Computed values

compound & case & method & remark & result \\
\hline
attack of HCl in water that splits the Al–N bond of [Al(OH)$_3$–NH$_2$]⁻ (an anionic cluster modeling AlN in an alkaline environment) & extra explicit H2O: 3, etchant: 1 mol/L, preassociated, pathway: metal binds incoming ligand first & ωB97M-V/C-PCM//B3LYP-D4 & this method missed its lab check; includes the metal's uptake of water; the metal may hold too few waters & Gibbs energy change ΔG for forming the prereaction complex from the separated reactants at 25 °C -120.3 kJ mol⁻¹; activation free energy from the separated reactants to the first transition state (Al–Cl bond formation) at 25 °C -112.5 kJ mol⁻¹; relative free energy of the pre-cleavage intermediate carrying a new non-aqua ligand on the metal (25 °C, sum of isolated reactants set to zero) -122.3 kJ mol⁻¹; G$_{rel}$(TS2) at 25 °C (Al–N bond rupture, isolated reactants = 0) -86.7 kJ mol⁻¹; relative free energy of the product complex (PC) at 25 °C, with the sum of the isolated reactants set to zero -104.3 kJ mol⁻¹ \\
Si-N bond breaking by acid hydrolysis (H$_3$O⁺, aqueous) in the Si(NH$_2$)$_3$-N(CH$_3$)$_2$ cluster model of SiCN & 3 additional explicit water molecules, 1 M etchant, associative pathway, not the lowest path found & ωB97M-V/C-PCM//B3LYP-D4 & this method missed its lab check; ωB97M-V's Si-N barriers are far below those from measured etch rates & Gibbs energy of activation at 25 °C taken as the largest increase from the reactants or any preceding minimum 38.5 kJ mol⁻¹ \\
InGaZnO$_4$ in a low-density amorphous state at 5.53 g/cm³ & O atom (bonded to 1 In, 1 Ga and 1 Zn; 3.84 Å from the defect) at an O vacancy holding two H (charge +2; as one H on metal and a hydroxyl; the missing O was bonded to 1 In, 1 Ga and 1 Zn; nearest metals Zn at 1.9 Å, In at 2.1 Å, Ga at 2.7 Å, Zn at 3.4 Å and Zn at 3.4 Å) & DFT (r2SCAN) & such values missed their lab check; a learned potential made the glass; the sign means little, as η is near 1 & ¹⁷O quadrupole coupling C_Q (eQV_zz/h) 4.58 MHz; asymmetry parameter η of the electric field gradient tensor 0.96 \\
gas-phase oxidative addition Ru(C2H5)Cp(CO) + HI → RuH(C2H5)CpI(CO) & - & r²SCAN-D4//ωB97X-D3(BJ) & the same calculation in ωB97M-V missed its lab check on activation energies & ΔH‡ (298 K, singlet path, vs. separated reactants) 14.5 kJ mol⁻¹ \\